With DFT-r2SCAN, we obtain for zinc-blende SiGe (shear strain of +1.5% between the [001] and [110] directions) an E_strained − E_unstrained of 1.165 meV atom⁻¹ and a τ of 1.166 GPa.
Calculations on CaScSe₂ (P4/mmm, No. 123) with DFT-r2SCAN yield a volume of 23.0 A^3/atom.
Calculations on Hf5In (P4/mmm) with DFT-PBEsol yield an out-of-plane (c-axis) ρλ product of 30.57 10⁻¹⁶ Ω m².
Calculations on Gd₂Si₂O₇ (C2/m, No. 12) (-0.75% (100) biaxial strain) with DFT-PBEsol yield a magnetization M of 1.27 Bohr magnetons per atom.
Calculations on TiNi5P (P4/mmm) with DFT-HSE06 yield a volume of 11.5 A^3/atom.
Calculations on B₄AsP₃ (P-43m, No. 215) with DFT (LDA) yield a volume of 11.8 A^3/atom.
With revTPSS, we obtain for Zr2VC3 (P-3m1) a volume of 11.5 A^3/atom.
With DFT-PBEsol, we obtain for Rh₄AgLi (Pmmm, No. 47) (shear strain of +1.2% between the [010] and [001] directions) an electronic DOS in a window of about ±0.2 eV centered on the Fermi energy of 1.180 states/eV per atom, an E_strained − E_unstrained of 0.625 meV atom⁻¹ and a τ of 1.224 GPa.
Calculations on Cs₂Hg₃Pb₂S₈ (P-1, No. 2) with DFT-HSE06 (remark: without LO-TO splitting) yield a highest Γ-point phonon frequency of 347 cm-1.
With CHGNet 0.3.0 (machine-learned potential), we obtain for AlBAs₂ (R3m, No. 160) (under 10 GPa) a lowest zone-center optical phonon frequency (negative if imaginary) of 15.40 cm-1.
Calculations on MgY₂O₄ (Imma, No. 74) with BEEF-vdW yield an electron effective mass m* of 0.43 m_0.
Calculations on TaW2Mo (Imm2) with EAM (force field) (remark: without LO-TO splitting) yield a highest Γ-point phonon frequency of 237 cm-1.
Calculations on ScInCO (P6₃mc, No. 186) with DFT-PBEsol yield a heat of formation of -1.12 eV atom⁻¹.
Calculations on Sc₂GaN₃ (Immm, No. 71) ((001) plane strained biaxially by +2.4%, remaining dimensions unchanged) with DFT-PBEsol yield a calculated E_gap of 0.82 eV.
With DFT-r2SCAN, we obtain for Al2CO (P-4m2) a volume of 11.1 A^3/atom.
Calculations on Mg2AgZn2Hg (C2/m) with DFT-HSE06 yield an electronic DOS in a window of about ±0.4 eV centered on the Fermi energy of 0.229 states/eV per atom and a highest zone-center phonon frequency of the computed cell of 245.3 cm-1.